Ti2Co3NiSi4 in C222 was studied in HSE06, where its calculated VBM–CBM gap equals 0.0 eV. A (1 0 0) slab of Sc3Pd2 in P4/mbm (7.3 Å film) was studied in HSE06, where its calculated VBM–CBM gap equals 0.0 eV. A (11-20) slab of BaPtZn in P-6m2 (4.4 Å film) was studied in PBEsol, where its calculated VBM–CBM gap equals 0.0 eV. Within r²SCAN, a (100) film of Zr2PtSi2Ge (about 8 Å thick (on the ordered crystal's own axes), with Ti for the outermost Ge) is found to have a calculated VBM–CBM gap of 0.0 eV. A (10-10) slab of TiV2 (about 13 Å thick) was studied in PBEsol, where its calculated VBM–CBM gap equals 0.0 eV. Within HSEsol, a (1 0 1) slab of VMo4GeSi2 in I4/mcm (4.3 Å film) is found to have a calculated VBM–CBM gap of 0.0 eV. A (10-10) slab of Y2FeCo3 in P63/mmc (4.4 Å film) was studied in HISS, where its calculated VBM–CBM gap equals 0.0 eV. Within HISS, a sheet of MgI2 in R-3m (3 layers) is found to have a calculated VBM–CBM gap of 5.0 eV.